Computed values

When a Ga-for-Pt substitution in PtCu₃ (space group P6₃/mmc, hexagonal) (dopant: Ga, 16.7%) is calculated with DFT-r2SCAN, the lattice constant a is 5.202 Å, the lattice constant c is 4.245 Å, the mean distance from the doped site to its 12 nearest neighbours is 2.588 Å and the change in volume per atom is -0.515 %.
When Er substituting for In in wolframite-type InVO4 (space group P2/c) (1 in 4) is calculated with DFT-PBEsol, the lattice constant a is 4.792 Å, the lattice constant b is 5.567 Å, the lattice constant c is 4.977 Å, the mean distance from the doped site to its 6 nearest neighbours is 2.258 Å and the change in volume per atom is 0.625 %.
When CoAuAgSn2 (space group P3m1) is calculated with DFT-r2SCAN, the lattice constant a is 4.356 Å and the lattice constant c is 5.798 Å.
We ran DFT-r2SCAN on Bi substituting for Si in Ge3Si3N8 (space group P-6) (1 in 6) and found that its lattice constant a is 7.991 Å, its lattice constant c is 3.068 Å, its mean distance from the doped site to its 4 nearest neighbours is 2.124 Å and its change in volume per atom is 6.066 %.